{"formula": "TbMn6Ge6", "sg": "P6/mmm", "xc": "DFT-r2SCAN", "formation energy per atom [eV per atom]": -0.29}
{"formula": "Tl2Pt2O7 pyrochlore", "xc": "r²SCAN+rVV10", "formation energy per atom [eV per atom]": -0.91}
{"formula": "Y3Rh", "sg": "Pnma", "xc": "DFT-r2SCAN", "formation energy per atom [eV per atom]": -0.52}
{"formula": "Y4HfN4", "sg": "R-3m", "xc": "DFT-r2SCAN", "formation energy per atom [eV per atom]": -1.70}
{"formula": "ordered InAs0.75P0.25", "sg": "P-43m", "xc": "r²SCAN+rVV10", "formation energy per atom [eV per atom]": -0.35}
{"formula": "Ba8AgZn7(CO3)8F16", "sg": "P-6", "xc": "DFT-r2SCAN", "formation energy per atom [eV per atom]": -2.51}
{"formula": "NdTh2N3", "sg": "Fddd", "xc": "DFT-r2SCAN", "formation energy per atom [eV per atom]": -1.72}
{"formula": "Ag8Au3", "sg": "C2/m", "xc": "r²SCAN+rVV10", "formation energy per atom [eV per atom]": -0.06}
{"formula": "Na2Se2O7", "sg": "P-1", "observed": "Na2Se2O7 (phase not stated): formation enthalpy -1320.2 kJ/mol (298.15 K, neutralisation calorimetry)", "xc": "DFT-r2SCAN", "formation energy per atom [eV per atom]": -1.16}
{"formula": "BaRu2Ge2", "sg": "I4/mmm", "xc": "DFT-r2SCAN", "formation energy per atom [eV per atom]": -0.51}
{"formula": "TbFe2GeN", "sg": "Cmcm", "xc": "DFT-r2SCAN", "formation energy per atom [eV per atom]": -0.75}
{"formula": "CuScSeS", "sg": "C2/m", "xc": "r²SCAN+rVV10", "formation energy per atom [eV per atom]": -1.40}
{"formula": "Y6UO12", "sg": "R-3", "xc": "DFT-r2SCAN", "formation energy per atom [eV per atom]": -3.83}
{"formula": "LaPd2Au", "sg": "Pmma", "xc": "DFT-r2SCAN", "formation energy per atom [eV per atom]": -0.80}
{"formula": "Mn3Pd7", "sg": "C2/m", "xc": "DFT-r2SCAN", "formation energy per atom [eV per atom]": -0.41}
{"formula": "ScHf3N4", "sg": "Pm-3m", "xc": "DFT-PBEsol", "formation energy per atom [eV per atom]": -1.98}
{"formula": "AgTa2Te4", "sg": "Pm", "xc": "DFT-r2SCAN", "formation energy per atom [eV per atom]": -0.34}
{"formula": "Zn16Hf7MoO32", "sg": "C2/m", "xc": "r²SCANh", "formation energy per atom [eV per atom]": -2.43}
{"formula": "Er2SnTe", "sg": "I4_1/amd", "xc": "r²SCAN+rVV10", "formation energy per atom [eV per atom]": -1.22}
{"formula": "BaTiGe3O9", "sg": "P-6c2", "xc": "DFT-r2SCAN", "formation energy per atom [eV per atom]": -2.40}
{"formula": "ordered BaSrCaW0.125Mo0.875O6", "sg": "F-43m", "xc": "DFT-r2SCAN", "formation energy per atom [eV per atom]": -2.93}
{"formula": "BaAu", "sg": "Pnma", "xc": "r²SCAN+rVV10", "formation energy per atom [eV per atom]": -0.76}
{"formula": "PtVO4", "sg": "Cmmm", "xc": "r²SCAN+U", "formation energy per atom [eV per atom]": -1.62}
{"formula": "Hg24Cd7RuSe32", "sg": "P1", "xc": "r²SCAN+rVV10", "formation energy per atom [eV per atom]": -0.30}
{"formula": "AgScO2", "sg": "P6_3/mmc", "xc": "DFT-HSE06", "formation energy per atom [eV per atom]": -2.39}
{"formula": "K2Dy4Cu4S9", "sg": "C2/m", "xc": "r²SCAN+rVV10", "formation energy per atom [eV per atom]": -1.68}
{"formula": "Ti3Ru", "sg": "Immm", "xc": "DFT-r2SCAN", "formation energy per atom [eV per atom]": -0.43}
{"formula": "CaCF6", "sg": "Fm-3m", "case": "no spin", "xc": "r²SCAN0", "formation energy per atom [eV per atom]": -2.15}
{"formula": "orthorhombic perovskite lanthanum gallate", "xc": "r²SCAN0", "formation energy per atom [eV per atom]": -3.04}
{"formula": "Ag16Cu8IrP7Se32", "sg": "P1", "xc": "DFT-r2SCAN", "formation energy per atom [eV per atom]": -0.16}
{"formula": "ScAl2Ge", "sg": "I4/mmm", "xc": "DFT-r2SCAN", "formation energy per atom [eV per atom]": -0.44}
{"formula": "Pd6CuSb", "sg": "Fm-3m", "xc": "DFT-r2SCAN", "formation energy per atom [eV per atom]": -0.24}